Simulation summary

rev-vdW-DF2 predicts that As substituting for Bi in Ba2Bi (I4/mmm) (1 in 10) has an average DOS within approximately ±0.4 eV of the Fermi level of 0.643 states/eV per atom.
HSE predicts that Cd3Zn2Se2Te3 (100) (Imm2, orthorhombic) (film 6.5 angstroms in thickness) has a γ_surf of 0.27 J m-2.
HSE gives an As dopant on a Sn site in TaSn2 (P3212, trigonal) (1 in every 18 substituted) an average DOS within approximately ±0.4 eV of the Fermi level of 0.334 states/eV per atom.
r²SCAN gives Sr2AlTe4 (P21/m) a ΔH_f of -1.31 eV/atom.
HSE gives SrAg2GeSi (100) (I4mm, tetragonal) (film 8.7 angstroms in thickness) a WF of 3.68 eV.
HSE predicts that CsLaTe2 (11-20) (R-3m, rhombohedral) (film 11.7 angstroms in thickness) has a calculated minimum direct band gap of 2.046 eV.
GGA-PBEsol gives Ag5In4 (P-1, triclinic) a V/N of 19.4 Å^3/atom.
MACE-MPA-0 (machine-learned potential) gives a neutral vacant Sb site (next to 4 Ga) in Ga2Al3Sb5 (I-4m2, tetragonal) (pure-element reservoirs, 30-atom supercell) a ΔE_f of 2.42 eV.